Computed values

amorphous In-Ga-Zn oxide (In:Ga:Zn = 1:2:1), O atom (neighbours Ga at 1.94 Å (which has 5 O), Zn at 2.02 Å (4 O), Ga at 2.03 Å (4 O), In at 2.31 Å (4 O); 1.83 Å from the defect) at an O vacancy with one H 3.8 Å away (charge 0; as H on metal; the missing O was bonded to 1 In and 2 Ga; the metals nearest to the vacant site are In at 1.5 Å, Ga at 1.8 Å, Zn at 2.3 Å, Ga at 2.8 Å and Zn at 3.7 Å) | r2SCAN meta-GGA (remark: not checked against measurements; a learned potential made the glass; this form is never the stable one in HSE06) | ¹⁷O isotropic hyperfine coupling constant: -41.0 MHz | principal ¹⁷O hyperfine coupling constant of smallest magnitude: -27.3 MHz | intermediate-magnitude principal value of the ¹⁷O hyperfine tensor: -27.4 MHz | principal value of A(¹⁷O) with the largest magnitude: -68.2 MHz
amorphous In-Ga-Zn oxide (In:Ga:Zn = 4:1:1), In atom (bonded to 6 O at 2.10 to 2.48 Å), defect-free, quenched sample 5 | LAK on r2SCAN geometries (remark: such values missed their lab check, which had only other elements; a learned potential made the glass; the sign means little, as η is near 1) | ¹¹⁵In nuclear quadrupole coupling constant (C_Q): 178 MHz
protolytic elimination of HCl from W(NH₂)₂Cl₄ + NH₃ to form W(NH₂)₃Cl₃ in the gas phase | ωB97M-V//ωB97X-D3(BJ) | Eckart tunnelling factor κ at 100 °C for the highest TS: 1.3 | Eckart tunnelling factor κ at 200 °C for the highest TS: 1.2 | Eckart tunnelling factor κ at 300 °C for the highest TS: 1.1 | Eckart tunnelling factor κ at 400 °C for the highest TS: 1.1
pristine Ir(111) slab, band of the scissor of CH2 bonded to C and Ir (mixed with the antisymmetric deformation of CH3 bonded to C; one mode per cell) at the reacting site before the step Et* + H* → C2H6 (earlier: C2H6 dissociates at a bond to H), simulation cell of 1.0 nm² | rev-vdW-DF2 (remark: not checked against measurements) | IR intensity per cell from the dynamic dipole normal to the surface: 0.0 km/mol
wurtzite ZnO(0001) with a bridging hydroxyl coverage of 5.6 OH/nm², reaction O-GaEt2* + H2O → O-GaEt(OH)* + C2H6 (co-reactant's ligand exchange; following O-H* + GaEt3 → O-GaEt2* + C2H6; the grafted Ga is bonded to one O and one OH of the surface), surface supercell of 1.08 nm² | HSE06-D3(BJ)//r2SCAN+rVV10 (remark: r2SCAN+rVV10 missed its lab check on barriers; a higher saddle may lie on the way; the barrier may be largely the molecule's release from another site; the polar slab has an unscreened field; the saddle covers only a later part of the step; the saddle covers only part of the step) | ΔE‡_rev (adsorbed products): 1.49 eV
ligand-exchange pathway from SiCl(CH₂CH₃)(CH₃)₂ + Zn(C₂H₅)₂ to SiCl(CH₂CH₃)₂(CH₃) + Zn(C₂H₅)(CH₃) in the gas phase | r2SCAN-D4//ωB97X-D3(BJ) (remark: not checked against measurements) | ΔH of reaction at 298 K: -9.0 kJ/mol
diamond (carbon), Be_C–S_C, charge -1, spin 1/2, about Cs symmetry, nucleus: C with 4 C at 1.53 to 1.56 Å, 2.48 Å from the atom with the most spin, mean of 2 alike | r2SCAN on HSE06 geometries (remark: in a test radical the isotropic part was over 25% off the all-electron value) | ¹³C Fermi contact term a: 45.4 MHz | ¹³C anisotropic hyperfine parameter b (A∥ = a + 2b): 0.68 MHz
bond scission in WOF₄* giving WOF₃* + F* on Si-terminated tetragonal WSi₂(112) after adsorption of an additional 14.5 Si atoms nm⁻², A = 1.24 nm² | harmonic transition-state theory on optB88-vdW//rev-vdW-DF2 (remark: the same calculation in rev-vdW-DF2 missed its lab check on clean surfaces' barriers; the search may have missed a lower arrangement of the layer; may be too fast, as any rise to the separated fragments isn't counted) | common logarithm of the reaction probability per molecule striking the surface from the gas at 300 °C: -0.2